Calculated properties

When an O atom (bonded to 1 Ga and 2 Zn; 1.82 Å from the defect) at interstitial H (charge -1; as a hydroxyl; nearest metals Ga at 2.3 Å, Ga at 2.3 Å, Zn at 2.4 Å, Zn at 2.5 Å and In at 3.2 Å) in amorphous InGaZnO4 (cooled at 270 K/ps) is calculated with r²SCAN (remark: not checked against measurements; a learned potential made the glass; metals trap two of the electrons, and in HSE06 such forms are almost never as stable as charge +1; includes a lasting rearrangement of the glass; without the cell's charged background, about 0.2 eV higher per unit of positive charge; with the core hole its sign may differ), the O 1s binding energy shift in the initial-state approximation, relative to the O mean in the pristine film is -0.14 eV and the O 1s binding energy shift in the initial-state approximation, relative to the same atom without the defect is -0.01 eV.